Calculated properties

Calculations on Zn2PtAg (P4/mmm) with optB88-vdW yield a ΔEf of -0.29 eV atom⁻¹.
With r²SCAN, we obtain for cubic PdCu₄Sb (F-43m, No. 216) a ΔEf of -0.01 eV atom⁻¹.
With MACE-MPA-0 (machine-learned potential), we obtain for Cu2Sb (Fm-3m) a ΔEf of 0.16 eV atom⁻¹. When Cu2Sb (P4/nmm) is measured, the formation enthalpy is -2.74 kcal/mol (298 K).
Calculations on trigonal ZrPtS₃Te (P3m1, No. 156) with HSE06+D3(BJ) yield a ΔEf of -1.12 eV atom⁻¹.
Calculations on cubic ZrCu₂Sn (Fm-3m, No. 225) with r2SCAN+SOC yield a ΔEf of -0.17 eV atom⁻¹.
With SevenNet-l3i5 (machine-learned potential), we obtain for RbMgAuSe2 (P2/c) a ΔEf of -0.96 eV atom⁻¹.
Calculations on tetragonal YPt₂NiB (P4/mmm, No. 123) with HSE yield a ΔEf of -0.74 eV atom⁻¹.
Calculations on rhombohedral Mg₂SnGeO₆ (R3, No. 146) with GGA-PBEsol yield a ΔEf of -2.18 eV atom⁻¹.
Calculations on cubic Fe₂NiSi (F-43m, No. 216) with r2SCAN-L yield a ΔEf of -0.26 eV atom⁻¹.
With r²SCAN, we obtain for tetragonal Sr₂Fe₂OS₂Br₂ (I4/mmm, No. 139) a ΔEf of -1.50 eV atom⁻¹.
Calculations on Cs2TiCl6 (Fm-3m) with PET-OMAD-S (machine-learned potential) yield a ΔEf of -1.92 eV atom⁻¹. In experiments on it, the formation enthalpy is -1797 kJ/mol.
Calculations on Mg2ScWS5O (P1) with r²SCAN yield a ΔEf of -1.49 eV atom⁻¹.
With SG4, we obtain for tetragonal Fr₂RbH₃ (I4/mmm, No. 139) a ΔEf of -0.06 eV atom⁻¹.
With r²SCAN, we obtain for orthorhombic La₂AgCu (Amm2, No. 38) a ΔEf of -0.18 eV atom⁻¹.
Calculations on tetragonal AlTlSb₂ (I-42d, No. 122) with GGA-PBEsol yield a ΔEf of 0.03 eV atom⁻¹.
With r2SCAN+D3(BJ), we obtain for monoclinic Hf₂TaMoS₄Se₄ (C2/m, No. 12) (remark: not the ground state) a ΔEf of -1.25 eV atom⁻¹.
Calculations on tetragonal Ta₃NbMo₂ (P4/mmm, No. 123) with MS-B86bl yield a ΔEf of -0.13 eV atom⁻¹.
Calculations on trigonal SrIrRhS₆ (P312, No. 149) with DFT-LDA yield a ΔEf of -0.73 eV atom⁻¹.
With r2SCAN+D4+SOC, we obtain for rhombohedral KAgF₂ (R-3m, No. 166) a ΔEf of -1.98 eV atom⁻¹.
With r2SCAN+D3(BJ), we obtain for monoclinic Ba₂SrLa₃N₃O₃ (Cm, No. 8) a ΔEf of -2.20 eV atom⁻¹.
With BEEF-vdW, we obtain for rhombohedral NbW₃S₈ (R-3m, No. 166) a ΔEf of -0.68 eV atom⁻¹.
Calculations on rhombohedral VSn₂S₃Se₃ (R3, No. 146) with DFT-LDA (remark: doubtful: it includes the strain energy of another functional's geometry) yield a ΔEf of -0.51 eV atom⁻¹.
With HSE, we obtain for Sr6Te3S2Se (C2) a ΔEf of -2.08 eV atom⁻¹.
Calculations on orthorhombic Y₂Ir₂In (Immm, No. 71) with optB86b-vdW (remark: doubtful: it includes the strain energy of another functional's geometry) yield a ΔEf of -0.78 eV atom⁻¹.
Calculations on monoclinic PbGe₃Se₂Te₂ (Cm, No. 8) with r²SCAN yield a ΔEf of -0.20 eV atom⁻¹.
Calculations on rhombohedral Pb₄SSeTe₂ (R-3m, No. 166) with PET-MAD-S 1.6 (machine-learned potential) yield a ΔEf of -0.59 eV atom⁻¹.
With r2SCAN+rVV10, we obtain for monoclinic Sc₆N₃S₂O (C2/m, No. 12) a ΔEf of -2.36 eV atom⁻¹.
Calculations on Sb3S2 (R-3m) with DFT-LDA yield a ΔEf of -0.16 eV atom⁻¹.
Calculations on triclinic HgGaAlS₃Se (P1, No. 1) with optB86b-vdW (remark: doubtful: it includes the strain energy of another functional's geometry) yield a ΔEf of -0.75 eV atom⁻¹.
Calculations on trigonal CdHgZn₄S₆ (P3m1, No. 156) with TPSS (remark: doubtful: it includes the strain energy of another functional's geometry) yield a ΔEf of -0.60 eV atom⁻¹.
Calculations on tetragonal IrRh₂Pt (I-4m2, No. 119) with SevenNet-l3i5 (machine-learned potential) yield a ΔEf of -0.04 eV atom⁻¹.
Calculations on orthorhombic AuCu₂Al (Pmmm, No. 47) with HSE (remark: doubtful: it includes the strain energy of another functional's geometry) yield a ΔEf of -0.20 eV atom⁻¹.